Calculated properties

compound, space group, system, theory, remark, result
Cd2ZrF8·6H2O, C2/c, -, r2SCAN+rVV10, -, one-dimensional r.m.s. amplitude of vibration of cadmium atoms at 298 K 0.111 Å; one-dimensional r.m.s. amplitude of vibration of zirconium atoms at 298 K 0.091 Å; one-dimensional r.m.s. amplitude of vibration of oxygen atoms at 298 K 0.132 Å; one-dimensional r.m.s. amplitude of vibration of hydrogen atoms at 298 K 0.176 Å; one-dimensional r.m.s. amplitude of vibration of fluorine atoms at 298 K 0.133 Å
monoclinic YCuMgSe₃, "P2₁/m, no. 11", -, r2SCAN+SOC, "The undoped crystal's own electrons and holes change the coefficient by 10 μV/K or more up to 10¹⁸ per cm³ at 900 K, and the second set's often at heavier doping and lower temperature too. Those values hang on the gap, and on giving electrons and holes the same relaxation time. r2SCAN usually makes a gap too narrow. HSE06 gives these bands a gap of 1.54 eV", S_undoped(600 K) -315 μV/K; S_undoped(900 K) -248 μV/K
Li4Be3(PO4)3Cl, P-43n, -, r2SCAN, without LO-TO splitting, ω_max(Γ) 1158 cm^-1
tetragonal LaAg₂BiO₂Se₂, "P4mm, no. 99", mobile electrons, r2SCAN+SOC, "The undoped crystal's own electrons and holes change the coefficient by 10 μV/K or more up to 10¹⁸ per cm³ at 600 K and up to 10¹⁹ at 900 K, and the second set's often at heavier doping and lower temperature too. Those values hang on the gap, and on giving electrons and holes the same relaxation time. r2SCAN usually makes a gap too narrow. HSE06 gives these bands a gap of 0.92 eV", thermopower at 300 K for a doping level of 1e+18 cm⁻³ -320 μV/K; thermopower at 300 K for a doping level of 1e+19 cm⁻³ -139 μV/K; thermopower at 300 K for a doping level of 1e+20 cm⁻³ -39 μV/K